At the TASK level, Zn3Hg2Se5 (space group R3m) shows a calculated band gap of 0.77 eV. At the HSE12 level, Co4NiPt (space group #25) (remark: doubtful: the cell isn't fully relaxed) shows a magnetic moment of 1.62 μB/atom. At the rVV10 level, PdWS2Se2 (space group C2/m) shows a density of states within about 0.2 eV of the Fermi level of 0.595 states/eV per atom. According to MN15-L, Hf2Sn (space group #139) (remark: doubtful: the average over energy may be far from the value at the Fermi level itself, and can even change the other way) has a density of states within about 0.2 eV of the Fermi level of 0.465 states/eV per atom. According to PBEsol, RhAu8 (space group I4/mmm) has a volume of 16.6 Å³/atom. At the GW (G₀W₀@HSE06) level, antifluorite ORb2 (space group #225) (at 1.5 gigapascals) shows a calculated smallest direct gap of 4.250 eV. At the PBEsol level, Nb3Si2 (space group #127) (at 15 gigapascals) shows a calculated band gap of 0.00 eV. At the HSE06 level, Al8TaTi3 (space group #8) shows a calculated band gap of 0.00 eV.